Computed values

fluorinated monoclinic HfO2(-111), with 18.3 F per nm², reaction Hf* + 4 F* + 4 C2H6(g) → Hf vacancy + Hf(C2H5)4(g) + 4 HF(g) at a top Hf atom (originally bonded to 6 F; already out on the surface, 6.3 Å from its lattice site), in a rebuilt form of the surface, 1.31 nm² cell
functional: r2SCAN+rVV10
remark: this method missed its lab check on which materials etch; the surface has many rebuilt forms, and lower ones may exist; the surface is metastable, as it has a lower form
energy of the overall reaction per atom removed: 12.75 eV

cubic zinc-blende BeO with 25% of the cations substituted by Zn, 0 GPa, Be<sub>36</sub>Zn<sub>12</sub>O<sub>48</sub> quasirandom supercell, single configuration
functional: HSE06 on r2SCAN+rVV10 geometries
remark: not checked against measurements
relative energy (wurtzite phase = 0): 20.5 meV per formula unit

amorphous SiO<sub>2</sub> with 4.1 OH/nm², band of the Si-C stretch of C bonded to two C and Si (mixed with the C-C stretch of CH bonded to two C; bend of CH bonded to two C; one mode per cell) at the reacting site after the step O-H* + SiPh(OMe)3 → O-SiPh(OMe)2* + MeOH, simulation cell of 1.5 nm²
functional: r2SCAN+rVV10
remark: not checked against measurements; one small patch, and a learned potential made the glass; the product may have lower forms
out-of-plane IR intensity per cell: 14 km/mol

GaN in P63mc, Ca on Ga's site at the threading screw (c-type) dislocation, Burgers vector [0001], line along [0001], lowest core structure found, one defect per 10.4 Å of line
functional: DFT (r2SCAN)
remark: this method missed its lab check in Si
binding energy to the dislocation (positive = attractive) at a Fermi level 1.02 eV above the VBM: 2.14 eV
binding energy to the dislocation (positive = attractive) at a Fermi level 2.25 eV above the VBM: 1.74 eV

Br-doped ZnSe (F-43m, 3.4×10²⁰ cm⁻³, 1.56% of Se sites substituted), neutral dopants in a periodic supercell, undoped r2SCAN lattice parameters, without SOC
functional: TASK on r2SCAN geometries
remark: not checked against measurements
Fermi level relative to the conduction band minimum in the rigid-band model of the undoped host with the same number of electrons: 0.766 eV
rigid-band DOS at E<sub>F</sub> of the host at the same n-type carrier concentration: 9.4e+20 per eV per cm³

hexagonal lanthana in P-3m1, No. 164, zirconium on the lanthanum site complexed with strontium on the lanthanum site, defect charge of 0
functional: DFT (r2SCAN)
remark: such values missed their lab check, which had only other elements
La 3d binding energy shift relative to defect-free bulk in the initial-state approximation (single atom 3.2 Å from the defect centre): -0.05 eV
average change in lanthanum 3d binding energy from its perfect-crystal value for 2 atoms 5.1 Å from the defect center (initial-state approximation): 0.18 eV

a single Ti adatom on Co(0001) under 3% of biaxial tension
functional: transition-state theory on r2SCAN+rVV10 with RPBE's prefactor
remark: not checked against measurements
site-to-site jump frequency per path along the easiest direction at 25 °C: 1.1e+10 s⁻¹
site-to-site jump frequency per path along the easiest direction at 100 °C: 3.7e+10 s⁻¹
site-to-site jump frequency per path along the easiest direction at 250 °C: 1.4e+11 s⁻¹

O on C's site with added H near the interface of nitrided SiO2 on the polar faces of 4H-SiC, depth 0.9 Å into 4H-SiC measured from interface 1, the (0001) Si face of 4H-SiC facing nitrided SiO<sub>2</sub>
functional: hybrid DFT (HSE06)
remark: one site in one model; this method missed its lab check
isotropic hyperfine coupling constant A<sub>iso</sub> of the 29Si nucleus with the most spin density, charge state +2: -587.9 MHz